Relaxed structures from a DFT study of the reaction O-H* + O-InCl2* → (O)2InCl* + HCl (later ligand exchange; following O-H* + InCl3 → O-InCl2* + HCl; the grafted In is bonded to one O and one OH of the surface) on hydroxylated bixbyite In2O3(111), with 3.4 bridging OH per nm²

They can include metastable forms and reference structures, such as a clean host or a free molecule. Learned potentials proposed many of the starting structures, and made any amorphous part.

A slab (ClH10In49O78), relaxed in r2SCAN+rVV10 with the first 49 atoms held:
138
Lattice="14.3236 0 0 -7.1618 12.4046 0 0 0 25" pbc="T T F"
H 4.276 0.312 6.001
H 11.913 3.546 6
H 5.291 8.563 6
H 0.087 6.326 6.257
H -1.729 9.163 6.256
H 1.632 9.319 6.257
O 4.125 0.157 6.938
O 12.12 3.493 6.937
O 5.232 8.755 6.94
O -0.043 6.332 7.211
O 1.694 9.202 7.211
O -1.659 9.272 7.21
O 3.449 5.996 7.622
O -3.696 6.417 7.621
O 0.241 12.394 7.621
O 8.838 3.029 7.812
O 5.363 3.233 7.812
O 7.277 6.14 7.812
O 10.528 0.131 7.859
O 2.008 3.218 7.858
O 8.942 9.053 7.859
In -1.904 5.331 8.169
In 3.492 8.091 8.17
In -1.595 11.385 8.169
In 3.666 1.933 8.328
In 7.031 1.987 8.265
In 10.812 2.209 8.328
In 9.084 5.096 8.265
In 5.364 5.319 8.264
In 7 8.26 8.328
In -0.003 8.269 8.389
In 1.7 5.216 8.525
In -3.497 8.32 8.525
In 1.79 11.269 8.525
In 0.347 2.245 8.673
In -5.394 10.978 8.673
In 5.04 11.583 8.672
O 1.87 0.644 8.817
O 12.826 1.298 8.816
O 6.782 10.46 8.818
O -0.257 4.351 9.133
O 3.517 10.007 9.134
O -3.268 10.448 9.133
O 5.279 0.783 9.196
O 11.002 4.181 9.196
O 5.198 7.437 9.195
O -1.653 7.294 9.305
O 1.667 7.327 9.305
O -0.021 10.185 9.306
O 7.329 2.252 10.331
O 5.458 4.943 10.332
O 8.724 5.223 10.338
O 10.56 1.846 10.532
O 3.479 2.344 10.534
O 7.449 8.201 10.516
O 1.939 4.878 10.69
O -3.91 8.287 10.713
O 1.94 11.659 10.674
O -5.539 11.141 10.84
O 5.251 11.647 10.838
O 0.298 2.008 10.861
In 6.884 10.179 11.121
In 2.059 0.865 11.188
In 5.446 1.305 11.195
In 12.537 1.333 11.197
In 10.513 4.055 11.215
In 5.558 7.055 11.199
In 0.003 4.126 11.318
In -3.567 10.346 11.306
In 3.541 10.344 11.281
In 7.175 4.143 11.378
In 8.778 1.204 11.488
In 3.818 4.217 11.47
In 1.777 6.921 11.451
In 8.892 6.998 11.493
In -2.06 7.395 11.466
In 0.258 10.501 11.456
O -0.304 6.237 11.774
O 1.862 9.018 11.754
O -1.611 9.54 11.782
O 5.154 9.029 11.875
O -3.228 12.398 11.917
O -1.93 3.381 11.967
O 6.893 0.067 12.149
O 3.757 6.413 12.125
O 10.806 5.953 12.163
O 5.611 3.056 12.38
O 8.901 3.333 12.388
O 6.987 6.047 12.406
O 7.19 10.402 13.21
O 12.693 0.909 13.337
O 1.692 0.885 13.38
O 3.538 10.675 13.421
O 9.187 0.843 13.487
O 0.293 3.926 13.489
O 3.344 4.069 13.48
O 8.932 7.512 13.525
O -3.842 10.283 13.522
O 1.486 6.975 13.803
O -1.859 7.622 13.795
O 0.369 10.203 13.798
In 2.097 9.083 13.936
In -0.342 6.012 13.954
In 5.298 9.472 13.978
In -1.744 9.689 13.971
In 3.615 0.007 14.061
In -1.651 3.015 14.139
In 7.382 0.011 14.343
In 3.493 6.055 14.324
In 7.167 12.296 14.273
In 10.659 6.34 14.354
In 8.817 9.365 14.448
In 10.894 0.123 14.52
In 1.91 2.912 14.49
In 9.013 2.939 14.463
In 5.279 3.198 14.457
In 7.295 6.31 14.488
O 3.802 8.146 14.716
O -1.994 5.038 14.765
O -1.729 11.624 14.784
O 7.086 2.138 14.883
O 8.969 5.055 14.893
O 5.489 5.28 14.906
O 3.731 1.861 15.036
O 10.93 2.242 15.063
O 6.858 8.442 15.242
O 0.057 1.929 15.406
O 5.454 11.259 15.38
O 2.192 4.78 15.698
O -4.068 8.104 15.664
O -5.995 11.054 15.685
O 1.952 11.865 15.693
H -0.05 1.913 16.364
H 2.335 4.774 16.649
H -3.996 8.081 16.622
In 6.721 10.121 16.614
H 1.907 11.937 16.651
Cl 6.401 9.764 18.871

A slab (ClH10In49O78), relaxed in r2SCAN+rVV10 with the first 49 atoms held:
138
Lattice="14.3236 0 0 -7.1618 12.4046 0 0 0 25" pbc="T T F"
H 4.276 0.312 6.001
H 11.913 3.546 6
H 5.291 8.563 6
H 0.087 6.326 6.257
H -1.729 9.163 6.256
H 1.632 9.319 6.257
O 4.125 0.157 6.938
O 12.12 3.493 6.937
O 5.232 8.755 6.94
O -0.043 6.332 7.211
O 1.694 9.202 7.211
O -1.659 9.272 7.21
O 3.449 5.996 7.622
O -3.696 6.417 7.621
O 0.241 12.394 7.621
O 8.838 3.029 7.812
O 5.363 3.233 7.812
O 7.277 6.14 7.812
O 10.528 0.131 7.859
O 2.008 3.218 7.858
O 8.942 9.053 7.859
In -1.904 5.331 8.169
In 3.492 8.091 8.17
In -1.595 11.385 8.169
In 3.666 1.933 8.328
In 7.031 1.987 8.265
In 10.812 2.209 8.328
In 9.084 5.096 8.265
In 5.364 5.319 8.264
In 7 8.26 8.328
In -0.003 8.269 8.389
In 1.7 5.216 8.525
In -3.497 8.32 8.525
In 1.79 11.269 8.525
In 0.347 2.245 8.673
In -5.394 10.978 8.673
In 5.04 11.583 8.672
O 1.87 0.644 8.817
O 12.826 1.298 8.816
O 6.782 10.46 8.818
O -0.257 4.351 9.133
O 3.517 10.007 9.134
O -3.268 10.448 9.133
O 5.279 0.783 9.196
O 11.002 4.181 9.196
O 5.198 7.437 9.195
O -1.653 7.294 9.305
O 1.667 7.327 9.305
O -0.021 10.185 9.306
O 7.316 2.234 10.34
O 5.427 4.943 10.338
O 8.722 5.168 10.342
O 3.455 2.356 10.534
O 7.474 8.185 10.507
O 10.544 1.825 10.555
O 1.946 4.926 10.707
O -3.899 8.265 10.69
O 1.927 11.659 10.685
O 0.292 2.036 10.848
O -5.547 11.14 10.825
O 5.277 11.644 10.823
In 6.908 10.179 11.109
In 2.03 0.871 11.192
In 5.367 1.316 11.189
In 12.547 1.33 11.185
In 10.501 4.012 11.214
In 5.583 7.034 11.196
In 3.555 10.312 11.248
In 0.002 4.158 11.325
In -3.584 10.332 11.306
In 7.159 4.103 11.376
In 8.759 1.174 11.536
In 3.796 4.234 11.489
In 1.797 6.983 11.489
In 8.921 6.96 11.458
In -2.049 7.381 11.464
In 0.243 10.484 11.457
O -0.256 6.277 11.821
O 5.218 9.01 11.85
O 1.853 9.058 11.832
O -1.625 9.525 11.776
O -1.925 3.376 11.956
O -3.291 12.395 11.963
O 6.829 0.076 12.079
O 10.858 5.901 12.124
O 3.77 6.48 12.205
O 5.567 3.057 12.389
O 8.889 3.241 12.408
O 7.007 5.999 12.374
O 7.259 10.472 13.231
O 1.572 0.945 13.34
O 12.638 0.919 13.323
O 3.667 10.672 13.286
O 0.263 3.965 13.498
O 3.282 4.111 13.488
O 9.042 7.437 13.465
O -3.909 10.18 13.47
O 9.022 0.714 13.645
O -1.854 7.606 13.815
O 0.26 10.308 13.787
O 1.528 7.124 13.928
In 5.455 9.452 13.924
In -0.295 6.054 14.004
In -1.828 9.672 13.964
In -1.708 3.027 14.125
In 2.099 9.357 14.087
In -3.78 12.336 14.119
In 7.075 0.068 14.214
In 10.666 6.308 14.329
In 7.077 12.327 14.296
In 3.453 6.117 14.375
In 7.284 6.261 14.445
In 10.862 0.048 14.484
In 1.849 2.925 14.471
In 8.94 2.898 14.496
In 5.157 3.214 14.458
In 8.754 9.259 14.451
O -1.986 5.041 14.779
O -1.912 11.607 14.801
O 6.968 2.138 14.879
O 8.947 5.004 14.882
O 5.413 5.291 14.896
O 3.626 1.85 15.026
O 10.867 2.189 15.02
O 6.897 8.275 14.961
O 3.845 8.366 15
O -0.026 1.927 15.414
O 5.42 11.235 15.375
O -5.533 11.36 15.412
O 2.129 4.812 15.701
O -4.099 8.109 15.683
O 2.52 10.934 15.711
H -0.187 1.946 16.364
H -5.507 11.442 16.372
In 4.093 9.967 16.527
H -4.18 8.009 16.635
H 2.214 4.828 16.658
Cl 4.753 9.29 18.632

A slab (ClH10In49O78), relaxed in r2SCAN+rVV10 with the first 49 atoms held:
138
Lattice="14.3236 0 0 -7.1618 12.4046 0 0 0 25" pbc="T T F"
H 4.276 0.312 6.001
H 11.913 3.546 6
H 5.291 8.563 6
H 0.086 6.326 6.257
H -1.729 9.163 6.256
H 1.632 9.319 6.257
O 4.125 0.157 6.938
O 12.12 3.493 6.937
O 5.232 8.755 6.94
O -0.043 6.332 7.211
O 1.694 9.202 7.211
O -1.659 9.272 7.21
O 3.449 5.996 7.622
O -3.697 6.417 7.621
O 0.241 12.394 7.621
O 8.838 3.029 7.812
O 5.363 3.233 7.812
O 7.277 6.14 7.812
O 10.528 0.131 7.859
O 2.008 3.218 7.858
O 8.942 9.053 7.859
In -1.904 5.331 8.169
In 3.492 8.091 8.17
In -1.595 11.385 8.169
In 3.666 1.933 8.328
In 7.031 1.986 8.265
In 10.812 2.209 8.328
In 9.084 5.096 8.264
In 5.364 5.319 8.264
In 7 8.26 8.328
In -0.003 8.269 8.389
In 1.7 5.216 8.525
In -3.497 8.32 8.525
In 1.79 11.269 8.525
In 0.347 2.245 8.673
In -5.394 10.978 8.673
In 5.04 11.583 8.672
O 1.87 0.644 8.817
O 12.826 1.298 8.816
O 6.782 10.46 8.818
O -0.257 4.351 9.133
O 3.517 10.007 9.134
O -3.268 10.448 9.133
O 5.279 0.783 9.196
O 11.002 4.181 9.196
O 5.197 7.437 9.195
O -1.653 7.294 9.305
O 1.667 7.327 9.305
O -0.021 10.185 9.306
O 7.321 2.237 10.343
O 5.447 4.938 10.336
O 8.722 5.184 10.345
O 10.524 1.844 10.529
O 3.48 2.357 10.524
O 7.45 8.206 10.525
O 1.949 4.887 10.681
O -3.901 8.281 10.694
O 1.966 11.648 10.724
O 0.301 2.031 10.831
O -5.559 11.144 10.841
O 5.249 11.628 10.826
In 12.534 1.359 11.099
In 2.053 0.878 11.165
In 5.383 1.314 11.189
In 10.5 4.047 11.211
In 5.564 7.075 11.219
In 6.884 10.176 11.18
In 0.012 4.15 11.3
In -3.583 10.339 11.314
In 3.586 10.3 11.307
In 7.16 4.12 11.384
In 0.271 10.482 11.443
In 8.767 1.191 11.524
In 3.812 4.228 11.489
In 1.784 6.923 11.453
In 8.904 6.983 11.473
In -2.058 7.394 11.461
O -0.286 6.263 11.769
O 1.86 9.026 11.783
O -1.588 9.549 11.788
O -1.917 3.417 11.904
O 5.195 9.034 11.98
O -3.269 12.395 11.958
O 6.863 0.064 12.086
O 10.83 5.933 12.129
O 3.757 6.423 12.136
O 5.597 3.036 12.403
O 8.907 3.251 12.417
O 6.999 6.017 12.381
O 12.574 0.947 13.154
O 1.63 1.012 13.3
O 7.209 10.474 13.291
O 0.303 3.975 13.464
O 3.3 4.07 13.491
O 9.017 7.471 13.481
O -3.882 10.179 13.464
O 3.562 10.617 13.486
O 9.055 0.771 13.662
O 1.487 6.987 13.808
O -1.852 7.629 13.787
O 0.377 10.278 13.911
In -0.342 6.037 13.957
In 2.09 9.063 13.957
In -1.79 9.682 13.968
In -1.616 3.061 14.056
In -3.758 12.339 14.122
In 14.287 0.032 14.159
In 7.097 0.096 14.203
In 5.38 9.491 14.202
In 10.923 0.115 14.322
In 3.493 6.063 14.348
In 10.657 6.346 14.332
In 1.832 2.923 14.521
In 8.984 2.944 14.508
In 5.17 3.191 14.472
In 7.277 6.295 14.457
In 8.748 9.304 14.47
O -2.006 5.061 14.737
O 3.789 8.152 14.77
O -1.864 11.616 14.778
O 7.016 2.137 14.904
O 8.956 5.028 14.891
O 5.461 5.248 14.892
O 6.919 8.304 15.046
O 3.636 1.836 15.052
O 10.996 2.278 15.073
O -0.293 1.874 15.39
O -5.444 11.407 15.366
O 5.566 11.629 15.35
O 2.141 4.781 15.692
O -4.072 8.137 15.674
H -5.427 11.55 16.319
O 10.51 0.014 16.509
In 12.451 0.991 16.601
H -4.136 8.034 16.628
H 2.161 4.798 16.653
H 9.819 0.61 16.821
Cl 12.912 1.492 18.824
